First-principles data

compound  system  functional  remark  valence band maximum relative to the vacuum above (at 0.25 of the way from X to S) [eV]  E_CBM at Y w.r.t. the vacuum above the top surface [eV]
NbOI2-type NbOClBr monolayer, Cl/Br bridge-ordered, metals dimerized across Cl  energy-minimized from a polar starting model  r2SCAN+rVV10  not checked against measurements  -6.230  -5.133